Computed values

formula  system  theory  remark  mean per-molecule reaction energy (ΔE) [eV]  reaction energy of putting back the most weakly held molecule [eV]
methylated amorphous SiO2 with 2.8 Si-CH3/nm² and 1.4 OH/nm² (model of SiOCH)  full inhibitor layer of butyltrihydroxysilane (bound by Si(nBu)(OH)3 → SiC4H11O3* + H*, opening a bond of the surface), 1.45 nm² cell, 2.8 molecules per nm²  rev-vdW-DF2//r²SCAN+rVV10  r2SCAN+rVV10 missed its lab check on layers' densities and losses; one patch of a glass that a learned potential made; the slab may have a lower form  -1.55  -1.48
pristine Mo(110)  full inhibitor layer of pyridine (bound by pyridine → C5H4N* + ½ H2), 1.54 nm² cell, 4.6 molecules per nm²  RPBE//r²SCAN+rVV10  r2SCAN+rVV10 missed its lab check on layers' densities and losses  -0.28  1.17